Task: estimate the PET-OMat-S+D3(BJ) (machine-learned potential) result for ScSb3Se4Te2 in Pm.
Answer: incompressibility 34 GPa

Q: What does DFT-PBEsol give for HfZrCN in P3m1?
A: The incompressibility is 256 GPa.

Q: What does EAM (force field) give for Co4NiAg3 in Cmmm?
A: The incompressibility is 150 GPa.

Task: estimate the DFT-PBEsol result for the Ca-Mg-Al compound CaMgAl₄ in F4̄3m.
Answer: incompressibility 61 GPa